DFT results

At the DFT-PBEsol level, AgZn2GaO4 (P2/m) (under 2 GPa) shows a volume per atom of 11.1 A^3/atom.
According to MACE-MPA-0 (machine-learned potential), Fe15Co (Pm-3m) (+2% uniaxial strain along [001]) has a volume per atom of 11.9 A^3/atom.
According to SevenNet-0 (machine-learned potential), Au3Ag4In5 (Cm) (-0.75% biaxial strain in the (010) plane) has a volume per atom of 20.9 A^3/atom.
According to MACE-MPA-0 (machine-learned potential), FeCo2Te4 (C2/m) (under 5 GPa) has a volume per atom of 18.8 A^3/atom.